Calculated properties

r2SCAN+rVV10 predicts that the antipolar Pbca phase of ZrO2 with 3.12% cation-site Y and 1.56% anion-site Cl substitution (fully relaxed, single Zr31YO63Cl SQS) has a mean Y charge state from Bader partitioning, positive for electron loss of 2.26 e, a mean Zr charge state from Bader partitioning, positive for electron loss of 2.68 e, a mean O charge state from Bader partitioning, positive for electron loss of -1.34 e and a mean Cl charge state from Bader partitioning, positive for electron loss of -0.70 e.
r2SCAN+rVV10 predicts that polar orthorhombic (Pca21) HfO2 with Y on 12.5% of the cation sites and compensating vacancies on 3.12% of the O sites (clamped to the polar phase's (111) plane at +2% biaxial strain, in its own lowest orientation, one quasi-random Hf28Y4O62 cell) has a mean Y charge state from Bader partitioning, positive for electron loss of 2.25 e, a mean Hf charge state from Bader partitioning, positive for electron loss of 2.73 e and a mean O charge state from Bader partitioning, positive for electron loss of -1.38 e.
r2SCAN+rVV10 predicts that polar orthorhombic (Pca21) ZrO2 with Y on 6.25% of the cation sites and Nb on 6.25% of the cation sites (clamped to the polar phase's (001) plane at +2% biaxial strain, in its own lowest orientation, one quasi-random Zr28Y2Nb2O64 cell) has a mean Y charge state from Bader partitioning, positive for electron loss of 2.26 e, a mean Zr charge state from Bader partitioning, positive for electron loss of 2.69 e, a mean Nb charge state from Bader partitioning, positive for electron loss of 2.87 e and a mean O charge state from Bader partitioning, positive for electron loss of -1.34 e.
r2SCAN+rVV10 predicts that vacancy-compensated Y-doped Hf0.5Zr0.5O2 in the antipolar Pbca structure, 12.5% Y on cation sites, 3.12% V_O on O sites (coherent with the (001) plane of the polar phase at -2% biaxial strain, in its own most stable orientation, one SQS supercell (Hf14Zr14Y4O62)) has a mean Y charge state from Bader partitioning, positive for electron loss of 2.25 e, a mean Hf charge state from Bader partitioning, positive for electron loss of 2.72 e, a mean Zr charge state from Bader partitioning, positive for electron loss of 2.68 e and a mean O charge state from Bader partitioning, positive for electron loss of -1.36 e.
r2SCAN+rVV10 predicts that polar orthorhombic (Pca21) HfO2 with Y on 6.25% of the cation sites and compensating vacancies on 1.56% of the O sites (clamped to the polar phase's (111) plane at -1% biaxial strain, in its own lowest orientation, one quasi-random Hf30Y2O63 cell) has a mean Y charge state from Bader partitioning, positive for electron loss of 2.23 e, a mean Hf charge state from Bader partitioning, positive for electron loss of 2.73 e and a mean O charge state from Bader partitioning, positive for electron loss of -1.37 e.